Calculated properties

Within PBEsol, BiO3Ti (space group R-3c) is found to have a formation energy of -2.11 eV/atom.
Within PBEsol, HgMg4Se2Te3 (space group R3m) is found to have a formation energy of -0.80 eV/atom.
Within r2SCAN+SOC, Al4CuPtRu2 (space group C222) is found to have a formation energy of -0.64 eV/atom.
Al5AsGaP5 (space group Cm) was studied in WC (remark: doubtful: it includes the strain energy of another functional's geometry), where its formation energy equals -0.54 eV/atom.
Within LDA, S2TeZn3 (space group Imm2) (remark: doubtful: it includes the strain energy of another functional's geometry) is found to have a formation energy of -0.68 eV/atom.
AgCu2Pd3 (space group P4/mmm) was studied in PET-OMAD-S (machine-learned potential), where its formation energy equals -0.07 eV/atom.
CaCu2ScTa (space group I-4m2) was studied in r2SCAN, where its formation energy equals 0.25 eV/atom.
Within HSE06, ScAu5Si (space group P4/mmm) (remark: doubtful: it includes the strain energy of another functional's geometry) is found to have a formation energy of -0.29 eV/atom.